HSE06-D3(BJ)//r²SCAN+rVV10 run on six-coordinate site of α-AlF3(01-12), reaction Al* + 3 F* + 3 H2O(g) → Al vacancy + Al(OH)3(g) + 3 HF(g) at a top Al atom (originally bonded to 6 F), A = 1.92 nm² per surface cell (remark: r2SCAN+rVV10 missed its lab check on which materials etch) finished: energy of the overall reaction per atom removed = 6.68 eV
r²SCAN+rVV10 run on fluorinated monoclinic ZrO2(-111), with 18.0 F per nm², reaction Zr* + 4 F* + 3 H2O(g) → Zr vacancy + ZrF(OH)3(g) + 3 HF(g) at a top Zr atom (originally bonded to 6 F; already out on the surface, 6.4 Å from its lattice site), in a rebuilt form of the surface, 1.33 nm² cell (remark: this method missed its lab check on which materials etch; the surface has many rebuilt forms, and lower ones may exist; the surface is metastable, as it has a lower form) finished: energy of the overall reaction per atom removed = 4.24 eV